AuCuSnBi (space group Pmm2) by vdW-DF -> formation energy 0.10 eV per atom
(11-20)-oriented C1 Mo1 Ti1 surface (space group #156), 6.0 Å thick film by GGA-PBE -> surface energy 3.01 J/m²